First-principles data

According to r2SCAN molecular dynamics, the recoil ejection of HfS from the surface of monoclinic HfO2(-111) with oxygen replaced by sulfur at 6.9 per nm², starting from the clean surface (kick along the outward normal to the group HfS as a whole with ligands that it shared with its neighbours, which has 4 Hf-S and 1 S-Hf bonds to the surface and whose Hf lies 1.21 Å below the highest atom, 1.31 nm² cell at 0 K, one trajectory after a recoil of 16.34 eV, the departing fragment being the kicked atoms with any ligands that hung on them, less any that have broken away) has a kinetic energy of the departing fragment along the normal (at 120.43 fs) of 3.73 eV, a kinetic energy of the departing fragment along the normal (at 147.43 fs) of 2.60 eV, a kinetic energy of the departing fragment along the normal (at 183.43 fs) of 1.72 eV, a kinetic energy of the departing fragment along the normal (at 234.12 fs) of 0.60 eV, a kinetic energy of the departing fragment along the normal (at 297.11 fs) of 0.63 eV and a kinetic energy of the departing fragment along the normal (at 360.11 fs) of 1.11 eV.
According to r2SCAN molecular dynamics, one impact of a neutral 25 eV Ar atom on Si(111) carrying a monolayer of CH3, one on every top Si (incident along the normal, aimed at a point 0.1 Å from the highest Si atom, on a line that passes 0.96 Å from H 2.3 Å above the top and 0.99 Å from H 2.3 Å above the top, slab at 0 K, depths below the host's highest atom, negative above it) (remark: one trajectory, not a mean) has a gain in potential energy (at 355.6 fs) of 10.06 eV.
According to PBEsol ΔSCF on r2SCAN+rVV10 geometries, an O atom (bonded to C, and to Si of the surface; O-C 1.33 Å, O-surface Si 1.71 Å; one of 2 alike) of intact adsorbed dicobalt hexacarbonyl tert-butylacetylene on bare (0001) face of beta-Si3N4 (coverage 0.67 per nm²) (remark: its lab check passed, but had no case like this; the surface is metastable, as it has a lower form; partly dissociated, with a bond stretched by over 18%; at best metastable, as a reacted form is lower; a bond of the surface opens; less sure, as electrons probably drifted into a level that the hole pulls down) has a core-level O 1s binding energy (from the vacuum level of the adsorbate-free surface, calibrated to one measured line) of 537.70 eV.
At the r2SCAN + Kubo-Greenwood on PBEsol geometries level, random substitution of copper by ruthenium in copper (Cu) (space group #225) (12.0 per 100 lattice sites, atoms at rest, averaged over directions) shows a residual resistivity of 110 μΩ cm and a residual resistivity per defect concentration of 9.2 μΩ cm per % of sites.
At the r2SCAN+rVV10 level, the reaction Zr(NMe2)4 → Zr(NMe2)3* + NMe2* (dissociative adsorption) on clean Ge(100)-p(2×2) with buckled dimers (1.28 nm² cell) (remark: crowded by its periodic images; the saddle may be that of another motion) shows a Zr-Ge distance at the transition state (a bond that the reaction forms) of 2.73 Å, a N-Ge distance at the transition state (a bond that the reaction forms) of 1.91 Å, a Zr-N distance at the transition state (a bond that the reaction breaks) of 3.34 Å and a lower bound on the transition state's imaginary frequency of 27 cm-1.
At the r2SCAN level, Sn on Ga's site next to a vacancy of In in InGaZnO4 (space group P2/m) (with its cations ordered, on the In site with 6 O neighbours at a mean 2.19 Å, net spin 2 μB at charge +2 and 1 μB at charge +1) (remark: the same atoms are lower as another defect; one charge would lose its carrier to a band) shows a mass-weighted displacement ΔQ between the charge states (+2/+1) of 1.81 amu^½ Å and a largest displacement of an atom between the charge states (+2/+1) of 0.11 Å.
According to r2SCAN, polar orthorhombic (Pca21) Hf0.5Zr0.5O2 with Sc on 12.5% of the cation sites and W on 6.25% of the cation sites (stress-free, one quasi-random Hf13Zr13Sc4W2O64 cell, single domain, axis 1 the long one and 3 along the polarization as counted from fluorite) (remark: not checked against measurements) has a piezoelectric constant d33 of -2.3 pm/V, a piezoelectric constant d31 of -7.7 pm/V, a piezoelectric constant d32 of -2.2 pm/V, a piezoelectric constant d15 of -6.9 pm/V, a piezoelectric constant d24 of 6.5 pm/V and a piezoelectric constant d33,f of a clamped film (along c) of -4.64 pm/V.
According to HSE06, tungsten on the aluminum site in ordered Ga0.875Al0.125As (space group #216) (an ordered alloy) has a highest stable charge of 1 e.
At the RPBE//r2SCAN+rVV10 level, the etch step COF2(g) → CO (on 1 C) + 2 F (each on 1 Si) (COF2 breaking its C-F bond) on bare 4H-SiC(11-20) (1.07 nm² cell) (remark: not checked against measurements) shows an adsorption energy before reaction (negative if bound) of 0.14 eV and a reaction energy (from the separated reactants to the product) of -3.95 eV.
At the transition-state theory with Eckart tunneling on PW6B95-D3(BJ)//ωB97X-D3(BJ) level, gas-phase ligand exchange between ZrF4 and SiH2Cl2 to form ZrHF3 and SiHCl2F (remark: not checked against measurements) shows a log10 of the rate constant in cm³ molecule⁻¹ s⁻¹ (100 °C, high-pressure limit) of -23.9, a log10 of the rate constant in cm³ molecule⁻¹ s⁻¹ (200 °C, high-pressure limit) of -21.9, a log10 of the rate constant in cm³ molecule⁻¹ s⁻¹ (300 °C, high-pressure limit) of -20.7 and a log10 of the rate constant in cm³ molecule⁻¹ s⁻¹ (400 °C, high-pressure limit) of -19.8.
According to harmonic transition-state theory on rev-vdW-DF2, the surface reaction CH3NC(CH2)NCH3* → CH3NC(CH2)NCH2* + H* over θ-CuAl2(101) (Al/Cu termination) (remark: this method missed its lab check on barriers) has a log10 of the forward rate constant in s⁻¹ (200 °C) of 2.7, a log10 of the forward rate constant in s⁻¹ (300 °C) of 4.5, a log10 of the forward rate constant in s⁻¹ (400 °C) of 5.8 and a log10 of the backward rate constant in s⁻¹ (300 °C, per site at unit coverages) of 5.2.
At the r2SCAN level, a Ga atom (bonded to 4 O; 3.83 Å from the defect) at interstitial H (charge -1; as H on metal; nearest metals Ga at 1.7 Å, Zn at 1.8 Å, Ga at 2.2 Å, Zn at 3.0 Å and Ga at 3.1 Å) in gallium zinc oxide (amorphous, 2 Ga per 1 Zn) (remark: not checked against measurements; a learned potential made the glass; usually not the lowest form at this charge; without the cell's charged background, about 0.2 eV higher per unit of positive charge; with the core hole its sign may differ) shows an initial-state Ga 1s binding-energy shift (relative to its element's mean in the defect-free film) of 0.28 eV and an initial-state Ga 1s binding-energy shift (relative to the same atom without the defect) of -0.14 eV.